DFT results

r2SCAN+rVV10 run on bare Ti(0001), etch step XeF2(g) → F (on 3 Ti) + XeF (on 3 Ti) (XeF2 breaking its Xe-F bond), 1.19 nm² cell (remark: not checked against measurements; no saddle was found; r2SCAN+rVV10's magnetism here may be an artefact) finished: activation barrier (from the start of the path) = 0.00 eV